Compound  Case  Theory  Nearest-neighbour Ar–In distance, charge state 0 [Å]
InP  Ar in an interstitial position  HSE06 hybrid DFT  2.73